Computed values

FeBr3 (R-3), at 600 K | r2SCAN+U+rVV10 | v_median of heat carriers along the axis of largest κ 1.4 km s⁻¹ | median lifetime of heat-carrying phonons along the direction of highest thermal conductivity 4.4 ps
MgB12C2 (Imma), at 300 K | r²SCAN | third-order force as a percentage of the second-order force for classical thermal displacements 11 | Γ_4ph as a percentage of Γ_total for heat-carrying phonons 8 | wave-like tunneling share of κL in percent 2
MgMnVF6 (P42nm) | r2SCAN+U | root-mean-square displacement of Mg along one axis at 0 K 0.051 Å | root-mean-square displacement of Mn along one axis at 0 K 0.044 Å | root-mean-square displacement of V along one axis at 0 K 0.041 Å | root-mean-square displacement of F along one axis at 0 K 0.063 Å
lead sulfide (P63mc), calculated at 300 K | r2SCAN+rVV10 | lattice contribution to the thermal conductivity along a within one grain of size 100 nm 1.2 W/(m K) | b-axis lattice thermal conductivity of a single 100 nm grain 1.2 W/(m K) | lattice thermal conductivity along the c axis within a single 100 nm grain 1.8 W/(m K)
Li2FeBr4 (Cmmm) | r2SCAN+U | high-frequency edge of the phonon DOS 316 cm^-1 | highest LO phonon frequency at Γ 316 cm^-1 | average phonon frequency 137 cm^-1 | first-moment Debye temperature 263 K | widest gap in the phonon density of states 11 cm^-1 | energy of zero-point lattice vibrations 25.5 meV atom⁻¹
boron thiophosphate (I222), calculated at 300 K | r2SCAN+rVV10 | cutoff frequency for 50% of the phonon heat transport in 100 nm grains 167 cm^-1 | cutoff frequency for 90% of the phonon heat transport in 100 nm grains 289 cm^-1
ScNbNi2Sn2 (R3m) | HSE06 + spin-orbit coupling | S (undoped, τ ∝ 1/DOS, 300 K) -480 μV K⁻¹ | S (undoped, τ ∝ 1/DOS, 600 K) -313 μV K⁻¹ | S (undoped, τ ∝ 1/DOS, 900 K) -234 μV K⁻¹
BaZr2F10 (C2/c), electrons | HSE06 + spin-orbit coupling | thermopower at 300 K for a doping level of 1e+18 cm⁻³ -676 μV K⁻¹ | thermopower at 300 K for a doping level of 1e+19 cm⁻³ -478 μV K⁻¹ | thermopower at 300 K for a doping level of 1e+20 cm⁻³ -280 μV K⁻¹ | thermopower at 300 K for a doping level of 1e+21 cm⁻³ -89 μV K⁻¹